DFT results

formula  space group  system  functional  result
Yb₂IrIn₈  #123  -  r2SCAN meta-GGA  mean Bader charge (Yb) 1.26 e; mean Bader charge (Ir) -1.37 e; mean Bader charge (In) -0.14 e
AgZn₄  #71  -  r2SCAN meta-GGA  width of hyperbolic range 0.00 eV; mean interband ε2 from 800 to 2500 nm 52
Ce2Rh3Sn5  Cmc21  119Sn Mössbauer spectrum  r2SCAN meta-GGA  mean isomer shift against CaSnO3 or SnO2 1.88 mm/s
Sc₄AgS₂  #63  -  r2SCAN meta-GGA  colour CIELAB (L*) 71; colour CIELAB (a*) 3; colour CIELAB (b*) 7; colour CIELAB (C*) 8